Calculated properties

Q: What does r²SCAN give for Y₂HfMo₂Ge₄ (space group P2₁/c)?
A: The average energy of a set of vacancies is 2.24 eV.

Task: estimate the r²SCAN result for CsBaZr₂O₆ (space group Fm3̄m).
Answer: crystal density 5.94 g/cc, decomposition energy ΔE_d (compound minus competing phases) 139 meV per atom, cohesive energy per atom 6.14 eV per atom and DOS at the Fermi level 0.53 per eV per atom

Q: What does r²SCAN give for ordered Mg₁.₅Hg₀.₅Pt₃Ga (space group I4/mmm)?
A: The volume per atom is 15.5 Å3/atom.

Q: What does r²SCAN+U give for Cu₂TiO₃ (space group C2/m)?
A: The formation enthalpy is -1.85 eV per atom.

Q: What does r²SCAN give for Ti₃Al₂C₂ (space group R3̄m)?
A: The total magnetic moment per atom is 0.00 μ_B/atom.

Task: estimate the r²SCAN result for Zr5C2Te3 (space group P-6m2) (no spin).
Answer: volume per atom 19.3 Å3/atom

Task: estimate the r²SCAN result for the (031) surface of CaBiZnVO6 (space group Ama2).
Answer: surface energy γ 0.56 J m-2

Q: What does r²SCAN give for the (110) surface of Co17Ni12 (space group I-43m)?
A: The r²SCAN adsorption energy of O is -0.81 eV, the r²SCAN adsorption energy of C is 2.09 eV and the r2SCAN adsorption energy of C relative to that of O is 2.90 eV.